We ran optB86b-vdW on r2SCAN geometries on solute Ti atoms in W2C (ditungsten carbide) in P-31m, trigonal (Δμ_i ≤ 0 and vacancy E_f ≥ 0 as the only bounds on the rich limits, no limits from other compounds) (remark: the same calculation in r2SCAN missed its lab check) and found that its Q (V_W mechanism, equilibrium, W-rich, from the most stable site) is 4.64 eV and its equilibrium E_a for W-vacancy-assisted diffusion from the ground-state site, C-rich is 4.57 eV.